When a (111)-oriented Cu1 Sn2 surface (Fm-3m) (t$_{film}$ = 18.5 Å) is calculated with HSEsol (remark: doubtful: it includes the strain energy of another functional's geometry), the surface formation energy is 0.6 J/m^2.
We ran r2SCAN on a neutral Rh-on-Ru antisite in RuRh2Pt (I-4m2) (32-atom cell) and found that its density of states N(E) averaged over approximately E$_{F}$ ± 0.4 eV is 1.216 states/eV per atom.
We ran MS-PBEl on $\mathrm{In_{Sn}}$ in Pd9 Sn2 V1 (P4/mmm) (1 out of 4) (remark: doubtful: it includes the strain energy of another functional's geometry) and found that its substitution energy E$_{sub}$ is 0.2 eV.
We ran r2SCAN on ordered TaW$_{1.5}$Mo$_{0.5}$N$_{3}$ (Cm) and found that its unit-cell parameter a is 12.54 angstrom, its b lattice parameter is 2.888 angstrom and its c is 7.607 angstrom.